{"formula": "GaHg2CuTeS3", "sg": "Cm", "xc": "DFT (r2SCAN)", "remark": "doubtful: the gap is so narrow that the bands may be crossed or inverted", "calculated electronic band gap [eV]": 0.1}
{"formula": "AlGa3In2Sb6", "sg": "P3m1", "xc": "MS1", "volume per atom [Å³ per atom]": 31}